{"formula": "CaNiSi3", "sg": "I4mm, tetragonal", "case": "neutral missing calcium atom, pure-element reservoirs, 25-atom supercell", "xc": "PBEsol", "energy of formation [eV]": 3.22}
{"formula": "Li3LaAs2", "sg": "P-3m1", "case": "(10-10) surface, 11.2 Å film", "xc": "r2SCAN+D3(BJ)", "ionisation energy [eV]": 4.02}
{"formula": "VPt3Se5Te3", "sg": "P3m1, trigonal", "case": "indium replacing platinum (site 3 of 3), 1 of 9 replaced", "xc": "HSE06+D3(BJ)", "total magnetic moment per cell [μ_B]": 4.127, "highest spin moment of any atom [μ_B]": 1.976}
{"formula": "ZnCd5O6", "sg": "P31m", "xc": "PBEsol", "Debye characteristic temperature from elastic data [K]": 232.2}
{"formula": "MgCd3HgSeTe4", "sg": "Cm, monoclinic", "xc": "LAK", "remark": "doubtful: it includes the strain energy of another functional's geometry", "formation energy per atom [eV/atom]": -0.58}
{"formula": "Sc6Sb5Se", "sg": "C2/m, monoclinic", "case": "neutral missing antimony atom (site 1 of 3), simulation box of 36 atoms", "xc": "r2SCAN", "average outward displacement of the defect's nearest neighbors [Å]": 0.061, "largest host-atom relaxation distance [Å]": 0.123}
{"formula": "AuCu5Ga2", "sg": "I4/mmm", "xc": "r2SCAN+SOC", "DOS near EF (about ±0.4 eV) [states/eV per atom]": 0.282}
{"formula": "BaTaO3", "sg": "Pm-3m, cubic", "xc": "PBEsol", "V/N [Å3/atom]": 13.5}
{"formula": "(010)-oriented Mg5SSe4 surface", "sg": "Immm, orthorhombic", "case": "8.1 Å thick", "xc": "HSE06", "mean nearest-neighbor separation [Å]": 2.640, "separation of the film's two opposite outermost atomic planes [Å]": 5.657, "closest atom–atom distance [Å]": 2.520}
{"formula": "LaFe2Si", "sg": "R3m", "case": "(11-20) surface, 5.9 Å film", "xc": "HSE12s", "DOS near EF (about ±0.2 eV) [states/eV per atom]": 0.463, "spin polarization P close to the Fermi level [%]": 2.08, "highest spin moment of any atom [μ_B]": 3.109}
{"formula": "In3Al4P6As", "sg": "Cm", "case": "neutral In vacancy (site 3 of 3), 42-atom cell", "xc": "TASK", "remark": "doubtful: the moment doesn't fit the electron count, so bands are partly filled on this k-mesh", "total magnetic moment per cell [μ_B]": 2, "highest spin moment of any atom [μ_B]": 0.370}
{"formula": "(10-10)-oriented YPd2Si surface", "sg": "P63/mmc, hexagonal", "case": "7.3 Å thick", "xc": "PBEsol", "DOS near EF (about ±0.2 eV) [states/eV per atom]": 0.750}
{"formula": "Pd4MgAl3", "sg": "Im-3m", "xc": "PET-OMAD-S (machine-learned potential)", "V/N [Å3/atom]": 14.3}
{"formula": "RuIrCu3Al5", "sg": "Cm, monoclinic", "xc": "PBEsol", "calculated energy gap [eV]": 0.00}
{"formula": "CaCO3", "sg": "P-1", "case": "(001) surface, 6.2 Å film", "xc": "HSE06", "ionisation energy [eV]": 7.01}
{"formula": "Ti4PtZn", "sg": "P4/mmm", "case": "(101) surface, 8.9 Å film", "xc": "LDA", "remark": "doubtful: it includes the strain energy of another functional's geometry", "surface formation energy [J m⁻²]": 2.31}